With RPBE on r2SCAN geometries, we obtain for interstitial manganese (Mn_i) diffusion in elemental tantalum in No. 136 (remark: the same calculation in r2SCAN missed its lab check) an energy of the highest transition state relative to the substitutional impurity of 3.01 eV.